First-principles data

1. InGa3AsP3 (Amm2): DFT-PBEsol formation energy per atom -0.29 eV/atom
2. Ru5CoNi (R3m): PET-OMat-S (machine-learned potential) lowest zone-centre optic mode frequency (negative when imaginary) 65.59 cm^-1
3. RuAl4Ni5 (P3m1), on the lattice of RuCo4Ni5: AM05 calculated band gap E_g 0.00 eV
4. La2CF2 (R-3m): TASK calculated minimum direct energy gap 1.579 eV
5. FeCo7 (Pmmm): PET-OMat-S (machine-learned potential) (remark: without LO-TO splitting) ω_max(Γ) 268 cm^-1
6. Cd3PbS3Se (P4/mmm): PET-OMat-S (machine-learned potential) bulk elastic modulus 59 GPa
7. Mn4Pt2LiCu (C222): DFT-HSE06 net magnetic moment μ 0.03 μB per atom
8. Mg6AgGa2 (P-62m), on the lattice of Mg6CuGa2: SevenNet-l3i5 (machine-learned potential) C44 16.21 GPa, Voigt-Reuss-Hill Poisson ratio ν_VRH 0.379, polycrystalline P-wave velocity 4.405 km s⁻¹, speed of sound (shear waves, polycrystal) 1.947 km s⁻¹, Θ_D (elastic) 243.0 K